Computed values

Calculations on GaGeVO5 in Pnma with r²SCAN yield a formation enthalpy of -2.1 eV/atom.
With r²SCAN, we obtain for Al3 W1 in I4/mmm a net spin moment of 0.0 μB per atom.
Calculations on a neutral vacant copper site in Cu2 Mo1 Te4 in I$\bar{4}$2m with r²SCAN+rVV10 yield a M$_{tot}$(with vacancy) − M$_{tot}$(pristine) of 0.00 Bohr magnetons.
With r²SCAN, we obtain for Ni2TiIn in Pmma a net spin moment of 0.0 μB per atom.
With r²SCAN+U+rVV10, we obtain for Co1 Hf1 La2 O6 in P2$_{1}$/c a density ρ of 7.73 g/cm³ and an E$_{compound}$ − E$_{competing}$ phases of -6 meV atom⁻¹.
Calculations on Ir11 La4 in C2/m with r²SCAN yield a formation enthalpy of -0.5 eV/atom.
Calculations on Sb1 Ti3 in Pm$\bar{3}$n with r²SCAN yield a maximum local magnetic moment of 0.59 Bohr magnetons, a magnetic polarization J of 0.42 T, an abs((N_↑ − N_↓)/(N_↑ + N_↓)) at E$_{F}$ of 3 % and an energy of the lowest non-ferromagnetic order relative to the ferromagnetic state of 14 meV per magnetic atom.
Calculations on Nb6 O13 Ra4 in I4/mmm with r²SCAN yield a formation enthalpy of -2.8 eV/atom.